Simulation summary

compound	space group	system	method	remark	result
Na$_{3}$SbS$_{3}$	P2$_{1}$3, cubic	-	r2SCAN	-	maximum longitudinal piezoelectric stress coefficient 0.17 C m⁻²; maximum d$_{33}$ over all directions 6.3 pC/N; maximum shear piezoelectric coefficient d 11.0 pC/N; hydrostatic d coefficient magnitude 0.0 pC/N; highest longitudinal piezoelectric coefficient g 60.4 mV m/N; max. thickness-mode k² 0.6 %
YAg$_{2}$ScO$_{4}$ (yttrium silver scandium oxide)	P$\bar{3}$m1, trigonal	evaluated at temperature T = 300 K	r2SCAN	-	lattice thermal conductivity (κ$_{l}$) along [100] 8.7 W/mK; lattice thermal conductivity along the b axis 8.7 W/mK; κ$_{L}$,c 14 W/mK
NaCuZr$_{2}$F$_{11}$ (sodium copper zirconium fluoride)	P$\bar{1}$, triclinic	-	r2SCAN	-	percent change in lattice parameter a per 1% change in volume 0.57; percent change in lattice parameter b per 1% change in volume 0.31; Δc/c (%) per 1% ΔV/V 0.13
Mg$_{2}$NiNb$_{2}$O$_{8}$ (magnesium nickel niobium oxide)	C2/c, monoclinic	evaluated at temperature T = 300 K	r2SCAN+U	-	50% quantile of the κ$_{L}$-weighted phonon frequency distribution for a 100 nm grain size 90 1/cm; 90% quantile of the κ$_{L}$-weighted phonon frequency distribution for a 100 nm grain size 307 1/cm
Sr(AsF6)2	I-42d	-	r2SCAN	-	vib. free energy (50 K) 60 meV per atom; vib. free energy (100 K) 56 meV per atom; vib. free energy (200 K) 40 meV per atom; vib. free energy (298 K) 16 meV per atom; vib. free energy (600 K) -93 meV per atom; vib. free energy (1000 K) -294 meV per atom
Ba$_{2}$AgSbO$_{6}$	I4/m, tetragonal	conduction electrons	HSE06 with spin–orbit coupling	-	Seebeck coefficient S at T = 600 K and doping concentration 1e+18 cm⁻³ -800 uV/K; Seebeck coefficient S at T = 600 K and doping concentration 1e+19 cm⁻³ -602 uV/K; Seebeck coefficient S at T = 600 K and doping concentration 1e+20 cm⁻³ -403 uV/K; Seebeck coefficient S at T = 600 K and doping concentration 1e+21 cm⁻³ -207 uV/K
Rb2AgInCl6 double perovskite	-	-	r2SCAN+rVV10	has imaginary modes; without LO-TO splitting	highest-frequency Γ mode without LO–TO splitting 306 1/cm
MnGaIrO6	C2/c	at 300 K	r2SCAN+U	-	50% quantile of the κ$_{L}$-weighted phonon frequency distribution 72 1/cm; 90% quantile of the κ$_{L}$-weighted phonon frequency distribution 153 1/cm
C$_{16}$H$_{14}$CdN$_{6}$S$_{4}$	P$\bar{1}$, triclinic	p-type transport	r2SCAN with spin–orbit coupling	The holes are so heavy that they may hop rather than move in bands, which the calculation assumes	maximum power factor divided by relaxation time at 300 K 3.9 ×10¹⁰ W/(m K² s); maximum power factor divided by relaxation time at 600 K 5.1 ×10¹⁰ W/(m K² s); maximum power factor divided by relaxation time at 900 K 4.9 ×10¹⁰ W/(m K² s)
Ba$_{4}$Zr$_{3}$TiO$_{12}$ (barium zirconium titanium oxide)	I4mm, tetragonal	barium 3d core state, reference: barium, in space group 229	r2SCAN	-	electron binding energy with the valence band edge E$_{v}$ taken as zero 777.94 eV; core-level binding energy shift -2.56 eV; initial-state term of the binding energy shift ΔE$_{B}$ -4.35 eV; final-state contribution to the CLS 1.79 eV
Na3PS4	I-43m	-	r2SCAN	has imaginary modes	minimum phonon frequency (negative if imaginary) -54 1/cm; highest lattice vibrational frequency 558 1/cm; zone-center wavenumber ν$_{LO}$ of the highest longitudinal mode 557 1/cm
Ba2BiInS5	Cmc21	at 600 K	r2SCAN+rVV10	-	50% quantile of the κ$_{L}$-weighted phonon frequency distribution 33 1/cm; 90% quantile of the κ$_{L}$-weighted phonon frequency distribution 98 1/cm